Simulation summary

(100) Ga5P2As2Sb surface (space group C2, #5), film 17.9 angstroms in thickness by PBEsol => ionization energy 4.80 eV
(11-20) LaYCu2O4 surface (space group P-3m1, #164), film 5.5 angstroms in thickness by r2SCAN => ionization energy 3.52 eV
(001) ScSe2 surface (space group C2/m, #12), film 5.2 angstroms in thickness by LDA => ionization energy 5.44 eV
(010) Hg2Zn3Se4Te surface (space group R3m, #160), film 4.2 angstroms in thickness by PBEsol => ionization energy 5.52 eV
(100) LuSeO3F surface (space group P21/m, #11), film 8.5 angstroms in thickness by HSE06 => ionization energy 8.33 eV
Co2TeO3Cl2 (space group P21/m, #11), nanosheet, layer count 1 by rVV10 => ionization energy 6.41 eV
(110) monoclinic HfO2 surface (space group P21/c, #14), film 7.2 angstroms in thickness by LDA => ionization energy 6.41 eV
(010) NaC surface (space group Immm, #71), film 16.2 angstroms in thickness by r2SCAN+D3(BJ) => ionization energy 5.42 eV
Mg3SnSe4 (space group I-42m), (100) surface, 15.4 Å film by MS0 => ionization energy 5.45 eV
(100) CsLiCdTe2 surface (space group I-4m2, #119), film 4.6 angstroms in thickness by N12-SX => ionization energy 4.89 eV
SiAs, nanosheet by HISS+SOC => ionization energy 6.16 eV
(11-20) Cd3Zn2SeTe4 surface (space group R3m, #160), film 6.6 angstroms in thickness by r2SCAN => ionization energy 5.56 eV
PtTeCl2, sheet by PBEsol => ionization energy 6.90 eV
(110) MgSiO3 post-perovskite surface (space group Cmcm, #63), film 5.2 angstroms in thickness by PBEsol+D3(BJ) => ionization energy 6.69 eV
RbLaS2 (space group R-3m), (11-20) surface, 6.4 Å film by r2SCAN => ionization energy 4.15 eV
BeCdSSe (space group P3m1), (11-20) surface, 13.3 Å film by r2SCAN => ionization energy 5.43 eV
(10-11) LaYO3 surface (space group P6/mmm, #191), film 12.1 angstroms in thickness by PBEsol => ionization energy 3.98 eV
(11-20) NbW2AlN4 surface (space group P3m1, #156), film 6.0 angstroms in thickness by PBEsol => ionization energy 3.81 eV
Hf2ZrTiSe8 (space group C2/m), sheet, 1 layer by rVV10 => ionization energy 5.58 eV
(11-20) In2O3 surface (space group R-3, #148), film 11.1 angstroms in thickness by HSE06 => ionization energy 7.69 eV; vs experimental value: In2O3 (Ia-3): ionisation energy = 8.15 eV
(11-20) CsCaInBr6 surface (space group P312, #149), film 14.4 angstroms in thickness by mBEEF => ionization energy 7.15 eV
(111) vacancy-ordered double perovskite Cs2TeCl6 surface (space group Fm-3m, #225), film 18.1 angstroms in thickness by PBEsol => ionization energy 6.02 eV
InAlCl6 (space group C2, #5), nanosheet, 4-layer by HSE06+D3 => ionization energy 8.91 eV
(001) Al2Ge2O7 surface (space group C2/c, #15), film 4.6 angstroms in thickness by SCAN => ionization energy 6.87 eV
(11-20) ZnGeN2 surface (space group R3m, #160), film 8.0 angstroms in thickness by r2SCAN => ionization energy 5.55 eV
(100) SrZnAsF surface (space group P4/nmm, #129), film 4.1 angstroms in thickness by PBEsol => ionization energy 4.10 eV
(010) CuZnGaSe3 surface (space group Cm, #8), film 7.9 angstroms in thickness by LDA => ionization energy 5.44 eV
(010) BeCdHgTe3 surface (space group Cm, #8), film 10.9 angstroms in thickness by HISS+SOC => ionization energy 5.63 eV
(11-20) Tl2MnSnCl6 surface (space group R-3, #148), film 11.1 angstroms in thickness by PBEsol (remark: not the ground state) => ionization energy 5.27 eV
(100) Cu2SiSSe2 surface (space group Cmc21, #36), film 5.7 angstroms in thickness by HSE06 => ionization energy 5.83 eV
(100) Sc4GeO8 surface (space group C2/m, #12), film 5.0 angstroms in thickness by vdW-DF3-opt2 => ionization energy 6.43 eV
CdZn4Se4Te (space group Imm2), (010) surface, 4.1 Å film by EV93 => ionization energy 4.70 eV